Calculated properties

According to rev-vdW-DF2, GeSb2Te4 (space group R3m) has an energy of formation of -0.1 eV/atom. Measurements on GeSb2Te4 (phase not stated) find a formation enthalpy of -92 kJ/mol, or -0.136 eV/atom.
According to GGA-PBE, a neutral H interstitial in YTaO4 (space group P21) (24-atom cell) (remark: doubtful: the moment doesn't fit the electron count, so bands are partly filled on this k-mesh) has a net spin moment of the cell of 0.777 μB and a largest spin moment on one atom of 0.190 μB.
At the HSE06@PBE level, the (100) facet of InGa2N3 (space group Cmc2_1, #36) (10.0-Å-thick slab) shows a computed smallest direct gap of 2.177 eV.
At the r²SCAN level, Au3In2GaSb2 (space group Pmm2, #25) shows a density of states within about 0.4 eV of the Fermi level of 0.376 states/eV per atom.
According to HSE, a free-standing 2D crystal of SnSSe (space group C2/m, #12) (2-layer) has an electron affinity of 5.1 eV.
At the GGA-PBEsol level, rock salt NaH shows a bulk modulus of 24 GPa. Experiment gives it a bulk modulus of 19 GPa (NaCl).
At the LDA level, neutral Ta on the Sn site (TaSn) in Ta3SnS6 (space group P6_3/mcm, #193) (supercell of 40 atoms) shows a mean outward shift of the defect site's first shell of neighbours of -0.372 Å and a largest shift of a host atom of 0.497 Å.
At the LDA level, MnCu2 (space group P-3m1, #164) shows an energy of formation of 0.2 eV/atom.
At the PET-OMat-S (machine-learned potential) level, a neutral P-on-Ga antisite in Ga2PSb (space group P-4m2) (32-atom cell, from the pure elements) shows a defect formation energy of 1.7 eV.
At the MACE-MPA-0 (machine-learned potential) level, a neutral Zn-on-Ni antisite (next to 8 Fe and 4 Ni) in Fe2Ni3Zn (space group Pmmm) (36-atom cell, from the pure elements) shows a defect formation energy of 0.2 eV.
According to GGA-PBEsol, a (001) film of GeO2 (about 11 Å thick, with S for the outermost O) has an electron affinity of 5.1 eV.
According to GGA-PBEsol, a neutral Pd vacancy in PdNi3Ge2Si2 (space group Pm) (32-atom cell) has a mean outward shift of the defect site's first shell of neighbours of -0.089 Å and a largest shift of a host atom of 0.300 Å.